First-principles data

DD-PBE0 on HSE06 geometries run on GaN, P–F defect pair (P(N)–F(N)), charge +1, spin 1/2, about C1 symmetry, nucleus: Ga with 3 N at 1.94 Å and 1 P at 2.25 Å, 3.6 Å from the atom with the most spin (remark: this charge is never the stable one) finished: CQ(⁶⁹Ga) = 5.19 MHz, Voronoi atomic spin population ρ = 0.009 electrons